Calculated properties

When Co(Mg) in olivine-type Mg₂SiSe₄ (site 4a: 0 0 0) is calculated with r2SCAN with HSE06 band edges, the unpaired-spin count for q = +1 is 0.00, the unpaired-spin count for q = 0 is 3 and the unpaired-spin count for q = -1 is 2.

We ran r2SCAN on a Cd(In)-P(In) pair in zinc-blende InP [F4̄3m] and found that its lowest energy found at a separation of 5.91 Å relative to the nearest-neighbor pair (charge state +1) is 0.22 eV.

We ran RPA+ on HSE06's orbitals on Ge hopping between interstitial positions in zinc-blende GaAs (q = 0) and found that its three-dimensional diffusion barrier is 0.82 eV.

We ran r2SCAN+rVV10 on CaB5O8(OH)·H2O [P21/c] and found that its monolayer electron affinity is 1.26 eV, its layer thickness z_max − z_min from atomic coordinates is 11.33 Å, its layer-to-layer distance in the crystal is 9.68 Å and its shortest interatomic distance between layers is 1.77 Å.

When V3O6(AsO4) [P-4m2] is calculated with r2SCAN+rVV10, the layer strain upon isolation from the bulk is -0.7 %, the layer-to-layer distance in the crystal is 4.17 Å and the shortest interatomic distance between layers is 2.59 Å.

We ran r2SCAN+rVV10 with HSE06 band edges on S(O) in C₁₆H₆O₈Pb₂ [C2/m] (on the 8j site with fractional coordinates 0.2, 0.19, 0.79) and found that its unpaired-spin count for q = +1 is 1, its unpaired-spin count for q = 0 is 0.00 and its unpaired-spin count for q = -1 is 1.

When Dy(Zn) in inverse spinel SnZn₂O₄ [Imma] (Wyckoff position 4e at (0, 0.25, 0.64)) is calculated with HSE06 (remark: further charges may be stable; 4f levels left out), the charge-state transition level (+/0) referenced to the VBM is 2.79 eV and the donor ionization energy (+/0) is 0.03 eV.

We ran r2SCAN with HSE06 band edges on Li(Mg) in Sn₂BeMgP₄ [I4̄] and found that its acceptor ionization energy (0/-) is 0.05 eV and its charge-state transition level (0/-) under the CBM is 1.82 eV.

We ran r2SCAN on PtIrMnTa(100) [Pmmm] (terminated by TaPt over MnIr) and found that its WF is 4.71 eV.

When W₂Na₂O₇(010) [Cmc2₁] (terminated by Na over O) is calculated with r2SCAN, the mean of the two principal surface stresses (tension positive) is -0.2 N/m.

We ran r2SCAN+rVV10 with HSE06 band edges on In(Cd) in stannite-type CdCu₂GeTe₄ and found that its charge-state transition level (+/0) referenced to the VBM is 0.67 eV and its donor ionization energy (+/0) is 0.02 eV.

We ran r2SCAN+rVV10 on CaH₆S₄O₁₆(011) [P1̄] (terminated by O (out of SO₃) over H, SO₂ (out of SO₃) and O) and found that its surface energy γ is 0.35 J/m².